Simulation summary

We ran DFT (PBE) on AuSn2 (Pbca) (-1.5% biaxial strain in the (001) plane) and found that its maximum distance from Au to its first-shell neighbors is 2.856 angstrom and its strain along the (001) plane normal is 1.914 %.

We ran DFT (PBEsol) on Au2 In3 Pd1 Sn6 (Cm, monoclinic) ((100)-plane biaxial strain: -0.75%) and found that its maximum distance from Au to its first-shell neighbors is 2.927 angstrom and its strain along the (100) plane normal is 1.129 %.

When CuFeCoAu (Pmm2) (-1.6% biaxial strain in the (001) plane) is calculated with DFT (PBE), the maximum distance from Au to its first-shell neighbors is 3.141 angstrom and the strain along the (001) plane normal is 3.226 %.

When Au2 Cl3 Cs2 I3 (Fmm2, orthorhombic) (+2.4% uniaxial deformation along [001]) is calculated with DFT (PBE), the maximum distance from Au to its first-shell neighbors is 2.719 angstrom and the avg. transverse strain εT is -0.434 %.

When K4AgAuBi2 (C2/m) (+1% biaxial strain in the (100) plane) is calculated with r2SCAN meta-GGA, the maximum distance from Au to its first-shell neighbors is 2.761 angstrom and the strain along the (100) plane normal is -0.795 %.

When Au1 Cu1 Sn8 (C222, orthorhombic) is calculated with DFT (PBE), the maximum distance from Au to its first-shell neighbors is 2.948 angstrom.

When Au1 Cu3 Sn4 (P2/m, monoclinic) ((001)-plane biaxial strain: +0.5%) is calculated with DFT (PBEsol), the maximum distance from Au to its first-shell neighbors is 2.814 angstrom and the strain along the (001) plane normal is -0.663 %.

When Au1 Cu1 Ni1 Sn1 (Pmn2₁, orthorhombic) (+0.5% uniaxial deformation along [001]) is calculated with DFT (PBE), the maximum distance from Au to its first-shell neighbors is 2.981 angstrom and the avg. transverse strain εT is -0.204 %.

We ran DFT (PBEsol) on Au5 Cu3 Sn8 (P2/m, monoclinic) (-1% uniaxial deformation along [001]) and found that its maximum distance from Au to its first-shell neighbors is 2.900 angstrom and its avg. transverse strain εT is 0.286 %.

We ran DFT (PBEsol) on Au7 Cu1 (C2/m, monoclinic) ((100)-plane biaxial strain: +3%) and found that its maximum distance from Au to its first-shell neighbors is 3.027 angstrom and its strain along the (100) plane normal is -3.676 %.

We ran DFT (PBEsol) on Ag1 Au4 (C2/m, monoclinic) (+1% uniaxial deformation along [010]) and found that its maximum distance from Au to its first-shell neighbors is 2.916 angstrom and its avg. transverse strain εT is -0.421 %.

We ran DFT (PBEsol) on Ag1 Au2 (Immm, orthorhombic) ((001)-plane biaxial strain: -4.5%) and found that its maximum distance from Au to its first-shell neighbors is 3.112 angstrom and its strain along the (001) plane normal is 7.527 %.

We ran DFT (PBE) on Au1 Li1 S1 (Fddd, orthorhombic) and found that its maximum distance from Au to its first-shell neighbors is 2.333 angstrom.

We ran DFT (PBEsol) on AuScSn2O6 (Pmm2) and found that its maximum distance from Au to its first-shell neighbors is 2.080 angstrom.

When Au7 Bi3 In3 Sn2 (P3m1, trigonal) is calculated with DFT (PBE) (remark: doubtful), the maximum distance from Au to its first-shell neighbors is 3.421 angstrom.

When Au1 Cu1 Sn2 (Pnnm, orthorhombic) ((100)-plane biaxial strain: +3%) is calculated with DFT (PBE), the maximum distance from Au to its first-shell neighbors is 2.924 angstrom and the strain along the (100) plane normal is -1.662 %.

When Au1 F6 O2 (P1̄, triclinic) is calculated with r2SCAN+D3(BJ), the maximum distance from Au to its first-shell neighbors is 1.920 angstrom.

When Au3 Na4 (Cmmm, orthorhombic) is calculated with DFT (PBEsol), the maximum distance from Au to its first-shell neighbors is 3.067 angstrom.

We ran r2SCAN meta-GGA on Ag1 Au1 Sn3 (C2, monoclinic) (+3% uniaxial deformation along [100]) and found that its maximum distance from Au to its first-shell neighbors is 2.925 angstrom and its avg. transverse strain εT is -1.410 %.

We ran DFT (PBEsol) on AuCuHg2Si2 (F222) and found that its maximum distance from Au to its first-shell neighbors is 2.826 angstrom.

When PdAuSn8 (C222) (+0.8% uniaxial strain along [010]) is calculated with DFT (PBEsol), the maximum distance from Au to its first-shell neighbors is 2.892 angstrom and the avg. transverse strain εT is -0.263 %.

When Au1 Ni3 (Imm2, orthorhombic) ((010)-plane biaxial strain: +1%) is calculated with DFT (PBEsol), the maximum distance from Au to its first-shell neighbors is 2.694 angstrom and the strain along the (010) plane normal is -0.821 %.

We ran DFT (PBEsol) on Au2 Cu1 Sn3 (P3̄m1, trigonal) (+1.5% uniaxial deformation along [0001]) (remark: doubtful) and found that its maximum distance from Au to its first-shell neighbors is 2.872 angstrom.

When Ag5 Au3 (Pm, monoclinic) (-2% uniaxial deformation along [100]) is calculated with DFT (PBEsol), the maximum distance from Au to its first-shell neighbors is 2.920 angstrom and the avg. transverse strain εT is 0.852 %.